Calculations on K2Cu2HfSe4 in C2/m with r2SCAN+SOC yield a SOC-induced valence-band spin splitting of 0.00 meV, a valence-band spin-splitting coefficient α of 0.00 eV Å, a spin splitting of the conduction band of 0.00 meV and a conduction band spin splitting parameter α_c of 0.00 eV Å. Calculations on BaCeGeO5 in C2/c with r2SCAN+SOC yield a SOC-induced valence-band spin splitting of 0.00 meV, a valence-band spin-splitting coefficient α of 0.00 eV Å, a spin splitting of the conduction band of 0.00 meV and a conduction band spin splitting parameter α_c of 0.00 eV Å. With r2SCAN+SOC, we obtain for Tl2HgPdCl6 in C2/m a SOC-induced valence-band spin splitting of 0.00 meV, a valence-band spin-splitting coefficient α of 0.00 eV Å, a spin splitting of the conduction band of 0.00 meV and a conduction band spin splitting parameter α_c of 0.00 eV Å. Calculations on CaV2O6 in C222 with r2SCAN+SOC yield a SOC-induced valence-band spin splitting of 0.00 meV and a spin splitting of the conduction band of 0.00 meV. With r2SCAN+SOC, we obtain for CaAg2SiS4 in I222 a SOC-induced valence-band spin splitting of 0.00 meV and a spin splitting of the conduction band of 0.00 meV. Calculations on CaAl2SiO6 in P21/c with r2SCAN+SOC yield a SOC-induced valence-band spin splitting of 0.00 meV, a valence-band spin-splitting coefficient α of 0.00 eV Å, a spin splitting of the conduction band of 0.00 meV and a conduction band spin splitting parameter α_c of 0.00 eV Å. With r2SCAN+SOC, we obtain for BaZn(SO4)2 in P-3 a SOC-induced valence-band spin splitting of 0.00 meV, a valence-band spin-splitting coefficient α of 0.00 eV Å, a spin splitting of the conduction band of 0.00 meV and a conduction band spin splitting parameter α_c of 0.00 eV Å. Calculations on BaLaAlSe4 in P21/m with r2SCAN+SOC yield a SOC-induced valence-band spin splitting of 0.00 meV, a valence-band spin-splitting coefficient α of 0.00 eV Å, a spin splitting of the conduction band of 0.00 meV and a conduction band spin splitting parameter α_c of 0.00 eV Å. Calculations on NaCuScCl5 in C2/c with r2SCAN+SOC yield a SOC-induced valence-band spin splitting of 0.00 meV, a valence-band spin-splitting coefficient α of 0.00 eV Å, a spin splitting of the conduction band of 0.00 meV and a conduction band spin splitting parameter α_c of 0.00 eV Å. Calculations on YNbIr2Sb2 in Pmn21 with r2SCAN+SOC yield a SOC-induced valence-band spin splitting of 0.00 meV and a spin splitting of the conduction band of 32 meV. With r2SCAN+SOC, we obtain for NaSrCuS2 in P2/c a SOC-induced valence-band spin splitting of 0.00 meV, a valence-band spin-splitting coefficient α of 0.00 eV Å, a spin splitting of the conduction band of 0.00 meV and a conduction band spin splitting parameter α_c of 0.00 eV Å. With r2SCAN+SOC, we obtain for pretulite (scandium(III) phosphate) a SOC-induced valence-band spin splitting of 0.00 meV, a valence-band spin-splitting coefficient α of 0.00 eV Å, a spin splitting of the conduction band of 0.00 meV and a conduction band spin splitting parameter α_c of 0.00 eV Å.